Computed values

Within HISS, a free-standing 2D crystal of monoclinic Zr2TaSnSe8 [Pm, No. 6] (layer count 1) is found to have an average DOS within approximately ±0.2 eV of the Fermi level of 0.211 states/eV per atom.

Within DFT-HSE06, a thin (001)-oriented layer of MoCo2 (thickness ≈ 8 Å, indexed as {0001} in the underlying hexagonal cell, Ru substituted for the outermost Co) is found to have an average DOS within approximately ±0.2 eV of the Fermi level of 0.596 states/eV per atom.

Within SG4, rhombohedral LuLaO2 [R-3m, No. 166] is found to have an average DOS within approximately ±0.2 eV of the Fermi level of 0.230 states/eV per atom.

Within DFT-PBEsol, the (10-10) face of hexagonal Hf3AuCu2Zn3 [P-62m, No. 189] (12.0 Å thick film) is found to have an average DOS within approximately ±0.2 eV of the Fermi level of 0.899 states/eV per atom.

tetragonal Ta4Cr [I4/m, No. 87] was studied in DFT-HSE06, where its average DOS within approximately ±0.2 eV of the Fermi level equals 0.817 states/eV per atom.

A thin (110)-oriented layer of MgSc3Pd2 (≈12 Å thick, Mg → Li substitution at the outermost Mg sites) was studied in DFT-HSE06, where its average DOS within approximately ±0.2 eV of the Fermi level equals 0.619 states/eV per atom.

Within HSE03, the (110) face of tetragonal PdNi2Al3 [P4/mmm, No. 123] (10.3 Å thick film) is found to have an average DOS within approximately ±0.2 eV of the Fermi level of 0.337 states/eV per atom.

Within DFT-HSE06, orthorhombic NbWMo2 [Immm, No. 71] is found to have an average DOS within approximately ±0.2 eV of the Fermi level of 0.348 states/eV per atom and a ⟨v_F⟩ of 8.800 10⁵ m/s.

tetragonal Y2NiIn [P4/mmm, No. 123] was studied in DFT-PBEsol, where its average DOS within approximately ±0.2 eV of the Fermi level equals 0.642 states/eV per atom, its Hill-averaged shear modulus G_H equals 32.19 GPa, its Hill-averaged Young's modulus equals 84.14 GPa, its c11 equals 118.1 GPa, its c12 equals 44.87 GPa and its c13 equals 57.55 GPa.

Within vdW-DF3-opt2, the (110) face of tetragonal NbRuRhAl [P4mm, No. 99] (4.2 Å thick film) is found to have an average DOS within approximately ±0.2 eV of the Fermi level of 0.708 states/eV per atom.

The (101) face of tetragonal PdAuIn4 [P4/mmm, No. 123] (3.7 Å thick film) was studied in HISS (remark: doubtful), where its average DOS within approximately ±0.2 eV of the Fermi level equals 0.421 states/eV per atom.

A thin (101)-oriented layer of Y5RuAg4 (thickness ≈ 10 Å, indices referred to the ordered cell, Zn substituted for the outermost Ag) was studied in DFT-HSE06, where its average DOS within approximately ±0.2 eV of the Fermi level equals 0.560 states/eV per atom.

The (10-10) face of hexagonal Ca2Cu3Zn [P6_3/mmc, No. 194] (13.8 Å thick film) was studied in DFT-PBEsol, where its average DOS within approximately ±0.2 eV of the Fermi level equals 0.557 states/eV per atom.

The (100) face of orthorhombic CuAsSe [Pnma, No. 62] (17.4 Å thick film) was studied in vdW-DF2, where its average DOS within approximately ±0.2 eV of the Fermi level equals 0.096 states/eV per atom.

The (100) face of tetragonal ZrAl2Si [I4/mmm, No. 139] (5.7 Å thick film) was studied in MS-PBEl (remark: doubtful), where its average DOS within approximately ±0.2 eV of the Fermi level equals 0.509 states/eV per atom.

Within DFT-r2SCAN, the (11-20) face of hexagonal Hf2GeN [P6_3/mmc, No. 194] (8.0 Å thick film) is found to have an average DOS within approximately ±0.2 eV of the Fermi level of 0.414 states/eV per atom.

The (110) face of tetragonal NbRuCu [I4mm, No. 107] (9.1 Å thick film) was studied in r2SCAN+D3(BJ)-ATM, where its average DOS within approximately ±0.2 eV of the Fermi level equals 0.685 states/eV per atom.

Within DFT-PBEsol, the (11-20) surface of CaLaRh4In2 [P-6m2] (4.5 Å film) is found to have an average DOS within approximately ±0.2 eV of the Fermi level of 0.907 states/eV per atom.

The (001) face of NaCl-type NpAs (11.4 Å thick film) was studied in DFT-r2SCAN, where its average DOS within approximately ±0.2 eV of the Fermi level equals 1.241 states/eV per atom, its near-E_F spin polarization equals 91.64 % and its highest spin magnetic moment among all atomic sites equals 3.681 μ_B.

Hf4NbC2N3 [I4mm] was studied in DFT-r2SCAN, where its average DOS within approximately ±0.2 eV of the Fermi level equals 0.312 states/eV per atom.

Within DFT-PBEsol, the (100) face of tetragonal MgPt5Pd2 [I4/mmm, No. 139] (9.7 Å thick film) is found to have an average DOS within approximately ±0.2 eV of the Fermi level of 1.182 states/eV per atom.

Within DFT-r2SCAN, the (11-20) face of hexagonal La2RhAs2 [P6_3/mmc, No. 194] (4.2 Å thick film) is found to have an average DOS within approximately ±0.2 eV of the Fermi level of 0.736 states/eV per atom.

VMoRu [P4/nmm] was studied in DFT-r2SCAN, where its average DOS within approximately ±0.2 eV of the Fermi level equals 0.665 states/eV per atom.

D03 Mg3Tb was studied in v2-sregTM (remark: doubtful), where its average DOS within approximately ±0.2 eV of the Fermi level equals 1.980 states/eV per atom, its ⟨v_F⟩ equals 1.321 10⁵ m/s and its near-E_F spin polarization equals -79.07 %.